DFT results

crystal; symmetry; functional; magnetic moment per atom [μB per atom]
AgPrO; P4/nmm, no. 129; hybrid DFT (HSE06); 0.7
ZnCu2Hf3; P4/mmm, no. 123; DFT (PBEsol); 0.1